DFT results

[r2SCAN + Landauer transport] grain-boundary Ru in fcc Cu (Σ13 symmetric tilt, plane (510), axis [001]), substituting for Cu, 3.07 solute atoms per nm² (remark: this method missed its lab check on pure metals' clean boundaries; what a magnetic solute adds depends strongly on the functional; the functionals differ on the solute's moment; may not be converged): specific resistance, ↑ spin channel only = 0.434 fΩ m², specific resistance, ↓ spin channel only = 0.983 fΩ m²
[PBEsol + Landauer transport] Mn substituting for Ru at the Σ7 (321)[-111] symmetric tilt grain boundary in CsCl-type RuAl, 3.0 solute atoms per nm² (remark: the same calculation in r2SCAN missed its lab check on pure metals' clean boundaries; what a magnetic solute adds depends strongly on the functional; may not be converged): specific resistance, ↑ spin channel only = 2.06 fΩ m², specific resistance, ↓ spin channel only = 3.37 fΩ m²
[PBEsol + Landauer transport] Co at the Σ3 (112)[1-10] symmetric tilt grain boundary in fcc Rh, substituting for Rh, 1.41 solute atoms per nm² (remark: the same calculation in r2SCAN missed its lab check on pure metals' clean boundaries; what a magnetic solute adds depends strongly on the functional; may not be converged): specific resistance, ↑ spin channel only = 0.790 fΩ m², specific resistance, ↓ spin channel only = 0.818 fΩ m²
[PBEsol + Landauer transport] fcc Ir Σ7(321)[-111] symmetric tilt GB with Co solute, substituting for Ir, 3.62 solute atoms per nm² (remark: the same calculation in r2SCAN missed its lab check on pure metals' clean boundaries; what a magnetic solute adds depends strongly on the functional; may not be converged): specific resistance, ↑ spin channel only = 1.65 fΩ m², specific resistance, ↓ spin channel only = 1.53 fΩ m²
[PBEsol + Landauer transport] intergranular Mn in hcp Ru (Σ7 (0001) twist boundary), substituting for Ru, 2.26 solute atoms per nm² (remark: the same calculation in r2SCAN missed its lab check on pure metals' clean boundaries; the functionals differ widely on the added resistance; what a magnetic solute adds depends strongly on the functional; may not be converged): specific resistance, ↑ spin channel only = 1.31 fΩ m², specific resistance, ↓ spin channel only = 1.42 fΩ m²
[r2SCAN + Landauer transport] (101)-twinned MnP-type NiSi with Ni replaced by Mn at the twin boundary, 0.99 solute atoms per nm² (remark: this method missed its lab check on pure metals' clean boundaries; a lower structure may exist; the solute hardly binds there; the solute's site lies off the boundary plane; the functionals differ widely on the added resistance; what a magnetic solute adds depends strongly on the functional; may not be converged): specific resistance, ↑ spin channel only = 2.74 fΩ m², specific resistance, ↓ spin channel only = 3.33 fΩ m²
[LDA + Landauer transport] L10 TiAl(101) / 7 atomic planes of N-terminated rock-salt TiN(111) / L10 TiAl(101) junction, listed from the bottom up, matched at 2:4:2 surface cells, strained by up to 4%, close-packed rows parallel, the two leads aligned (remark: the same calculation in r2SCAN missed its lab check on sharp joins of pure metals; an idealized interface; its magnetic state is unsure): specific resistance, ↑ spin channel only = 4.14 fΩ m², specific resistance, ↓ spin channel only = 4.14 fΩ m²
[PBEsol + Landauer transport] Mn substituting for Si at the Σ5 (310)[001] symmetric tilt grain boundary in fluorite CoSi2, 1.12 solute atoms per nm² (remark: the same calculation in r2SCAN missed its lab check on pure metals' clean boundaries; a lower structure may exist; what a magnetic solute adds depends strongly on the functional; may not be converged): specific resistance, ↑ spin channel only = 4.93 fΩ m², specific resistance, ↓ spin channel only = 4.94 fΩ m²
[r2SCAN + Landauer transport] Σ9(221)[1-10] STGB in CsCl-type NiAl with Co substituted for Al, 4.06 solute atoms per nm² (remark: this method missed its lab check on pure metals' clean boundaries; a lower structure may exist; the functionals differ widely on the added resistance; what a magnetic solute adds depends strongly on the functional; may not be converged): specific resistance, ↑ spin channel only = 2.31 fΩ m², specific resistance, ↓ spin channel only = 2.90 fΩ m²